Simulation summary

A Mg substitutional on Ti in Ti-Mo-Ru compound Ti2Mo2Ru in No. 139 (site fraction 1/10) was studied in r2SCAN+D3(BJ)-ATM, where its density of states within about 0.4 eV of the Fermi level equals 0.619 states/eV per atom.
Within DFT-PBEsol, the (100) surface of Cr2B in I4/mcm (7.6 Å film) is found to have a magnetic moment of 0.3 μB per atom.
A neutral O-site vacancy (site 6 of 8) in magnesium cadmium zinc oxide (Mg3CdZn4O8) in No. 156 (calculated in a cell of 48 atoms) was studied in DFT-HSE06, where its theoretical widest gap near the Fermi level equals 2.469 eV and its theoretical gap between filled and empty levels equals 2.469 eV.
Within HSE12s, HfRu2Si2 in I4/mmm is found to have a density of states within about 0.4 eV of the Fermi level of 0.261 states/eV per atom.
Within DFT-HSE06, Tl substituting for Al in delafossite CuAlO2 in R-3m (1 in 16) is found to have a theoretical widest gap near the Fermi level of 3.033 eV and a theoretical gap between filled and empty levels of 3.033 eV.
Al5Cu2NiCoRu in No. 38 was studied in DFT-r2SCAN, where its volume equals 12 Å³ per atom.
Within DD-r2SCANH, an As substitutional on O (next to 3 Ca and 3 Mg) in calcium magnesium oxide (Ca2MgO3) in No. 164 (site fraction 1/12) is found to have a theoretical widest gap near the Fermi level of 2.434 eV, a theoretical gap between filled and empty levels of 2.249 eV, a net spin moment of the cell of 1 μB and a largest spin moment on one atom of 0.361 μB.
Within DFT-PBEsol, the V-Mn-Co-Pt compound VMnCoPt in No. 2 (remark: doubtful) is found to have a density of states within about 0.4 eV of the Fermi level of 0.809 states/eV per atom, a spin polarisation near the Fermi level of -10.40 %, a shear modulus (Hill average) of 156.4 GPa, a Young's modulus (Hill average) of 385.1 GPa, a largest spin moment on one atom of 2.018 μB and a Poisson's ratio (Hill average) of 0.231.
The (10-11) facet of titanium nickel germanide (TiNi6Ge6) in No. 191 (d_slab = 11.3 Å) was studied in DFT-PBEsol, where its work function equals 4.8 eV.
A W substitutional on Ag in silver aluminum ditelluride in No. 122 (site fraction 1/8) was studied in DFT-r2SCAN (remark: doubtful: a missing or small moment may come from starting with too little spin, or none), where its net spin moment of the cell equals 1 μB and its largest spin moment on one atom equals 0.505 μB.
A neutral Au-site vacancy (site 1 of 3) in Mg-Au-Al compound Mg4Au5Al in No. 123 (40-site supercell, all Δμ = 0 relative to the elemental phases) was studied in DFT-r2SCAN, where its formation energy equals 1.2 eV.
the Mo-Pd-In compound MoPd6In in No. 123 was studied in DFT-r2SCAN, where its lattice constant a equals 3.945 Å and its lattice constant c equals 7.933 Å.
Within HSE12s, a neutral Pt-on-Rh antisite in Ir-Rh-Pt compound Ir2RhPt in No. 123 (calculated in a cell of 32 atoms) is found to have a density of states within about 0.4 eV of the Fermi level of 0.997 states/eV per atom.
A neutral Kr interstitial defect in La3Se2S in No. 164 (calculated in a cell of 24 atoms) was studied in DFT-r2SCAN, where its density of states within about 0.4 eV of the Fermi level equals 0.527 states/eV per atom.
Within DFT (LDA), barium calcium iridium oxide (Ba3CaIr2O9) in No. 164 is found to have a density of states within about 0.4 eV of the Fermi level of 0.590 states/eV per atom, a spin polarisation near the Fermi level of -1.10 % and a largest spin moment on one atom of 0.510 μB.
the Pt-Zn compound Pt3Zn2 in No. 166 was studied in SevenNet-l3i5 (machine-learned potential), where its formation energy equals -0.4 eV per atom.
A neutral Li interstitial defect in magnesium tin mercury telluride (MgSn2HgTe4) in No. 10 (32-site supercell, all Δμ = 0 relative to the elemental phases) was studied in DFT-HSE06 (remark: doubtful: it includes the strain energy of another functional's geometry), where its formation energy equals -0.9 eV.
the PbLi2GeSe4(100) surface in No. 121 (d_slab = 3.4 Å) was studied in WC, where its ionization energy equals 5.5 eV.
A W substitutional on vanadium in Heusler GaNi2V (site fraction 1/8) was studied in DFT-r2SCAN, where its lattice constant a equals 5.757 Å, its mean distance from the doped site to its 8 nearest neighbours equals 2.518 Å and its change in volume per atom equals 0.847 %.
Within DFT-r2SCAN, the (101) surface of ZrBi in P4/nmm (13.4 Å film) is found to have a density of states within about 0.2 eV of the Fermi level of 0.634 states/eV per atom.
Within DFT-r2SCAN, a neutral Se vacancy (next to 3 Ge and 3 Sn) in Sn2GeSeTe2 in P3m1 (48-atom cell) is found to have a mean outward shift of the defect site's first shell of neighbours of -0.103 Å and a largest shift of a host atom of 0.276 Å.
Within DFT-r2SCAN, the neutral Ni self-interstitial in cobalt nickel selenide (Co5NiSe8) in No. 119 (28-site supercell, all Δμ = 0 relative to the elemental phases) is found to have a formation energy of 0.6 eV.
Within r2SCAN+rVV10, a sheet of Ge4SSe3 in Cmc21 (1 layer) (remark: doubtful: it relaxed to a cell whose proportions differ from the given one's by over 8%) is found to have an ionization energy of 5.0 eV.
Within DFT-PBEsol, SrPdIn2Ga2 in Cmc21 is found to have a bulk modulus of 59 GPa.
The (110) facet of Sc-Hf-Zn compound ScHfZn2 in No. 123 (d_slab = 9.2 Å) was studied in DFT-PBEsol, where its density of states within about 0.2 eV of the Fermi level equals 0.982 states/eV per atom.
the Ru-Ir-Co-Zn compound RuIrCo2Zn12 in No. 42 was studied in MACE-MPA-0 (machine-learned potential), where its volume equals 14 Å³ per atom.
the Sr-Zn-Ga compound SrZnGa3 in No. 42 was studied in PET-OMat-S (machine-learned potential), where its shear modulus (Hill average) equals 19.37 GPa, its Young's modulus (Hill average) equals 50.54 GPa, its Poisson's ratio (Hill average) equals 0.304, its longitudinal speed of sound in a polycrystal equals 3.502 km/s, its transverse speed of sound in a polycrystal equals 1.858 km/s and its elastic Debye temperature equals 222.6 K.
Within DFT-PBEsol, Sc substituting for Nb in NbS in P-3m1 (1 in 18) is found to have a lattice constant a of 3.257 Å, a lattice constant c of 6.612 Å, a mean distance from the doped site to its 6 nearest neighbours of 2.509 Å and a change in volume per atom of 0.560 %.
the iron difluoride(010) surface in No. 60 (d_slab = 11.5 Å) was studied in DFT-HSE06 (remark: not the ground state), where its magnetic moment equals 1.3 μB per atom.
A (110) film of AuBi (about 10 Å thick, with Ag for the outermost Au) was studied in DFT-HSE06, where its theoretical band gap equals 0.0 eV.
A Re substitutional on Mn (next to 6 Mn, 6 V and 2 W) in V-W-Mn compound V3WMn4 in No. 47 (site fraction 1/16) was studied in DFT-r2SCAN, where its density of states within about 0.4 eV of the Fermi level equals 0.599 states/eV per atom.
Within HISS, a neutral Hg-site vacancy in cesium sodium mercury telluride (CsNaHgTe2) in No. 12 (calculated in a cell of 30 atoms) (remark: doubtful: the cell, or its vacuum, may be too small for this result) is found to have a theoretical widest gap near the Fermi level of 1.811 eV and a theoretical gap between filled and empty levels of 1.811 eV.